the Bethe-Salpeter equation (on r²SCAN's bands, from HSE06's gap) run on Ca4Hg3Zn4F18 in P-1, gap: HSE06 finished: first optically allowed excitonic transition energy (using the HSE06 bandgap) = 2.44 eV
DFT (PBE) run on Ca2Pd2Cd in Immm finished: net magnetization = 0.00 μ_B/atom
r²SCAN, from the elastic constants run on CuPaCl6 in R-3 finished: longitudinal elastic wave velocity of the polycrystalline aggregate = 2.74 km/s, S-wave velocity VS of the polycrystalline aggregate = 1.56 km/s, elastic Debye temperature = 171 K
GW (G₀W₀@r²SCAN) run on K2BeGeSe4 in I-42m finished: computed E_gap = 3.43 eV
r²SCAN+rVV10 run on CsPd5SnS2 in P4/mmm finished: theoretical density = 8.04 g/cc, decomposition energy ΔEd (compound minus competing phases) = 23 meV/atom, cohesive energy per atom = 4.29 eV atom⁻¹, D(EF) = 0.43 per eV per atom
DFT (PBEsol) run on Ti3Ag3O in P4/mmm finished: resistivity ρ at 300 K = 14.1 μΩ·cm
DFT (PBEsol) run on Zr2BI2 in P-3m1 finished: 300 K nanowire resistivity for a square cross section 8 nm on a side = 40.9 μΩ·cm
r²SCAN+rVV10 run on Cs2HgSe2 in Pbam finished: static dielectric constant = 6.6
r²SCAN, from the optical spectrum run on LiTiNi2 in Fm-3m, wavelength: 295, thickness: 10 finished: Drude plasma frequency = 5.85 eV
DFT (PBE) run on NaNb2PTe2 in P-3m1 finished: ΔEf = -0.68 eV atom⁻¹
an independent-particle absorption spectrum (r²SCAN+rVV10, shifted to HSE06's gap) run on RbNbS2 in R3m, gap: HSE06, wavelength: 589, thickness: 500 finished: computed blueshift of the optical absorption onset from the electronic band gap = 0.40 eV, variation of the optical absorption onset with polarisation = 0.26 eV, optical absorption coefficient α at 589 nm = 30.47 per μm, photovoltaic efficiency limit for an absorber thickness of 500 nm = 21.1 %, real part of the complex refractive index at 589 nm = 3.47, birefringence at 589 nm = 1.308
r²SCAN+rVV10 run on Mg2PtZn in Fm-3m finished: cell volume per atom = 15.9 Å³ per atom